| Crystal | Symmetry | Method | Remark | Hole effective mass (harmonic mean over directions) [mₑ] |
|---|---|---|---|---|
| AgGaSiSe4 | I-4 | DFT (PBEsol) | doubtful | 1.337 |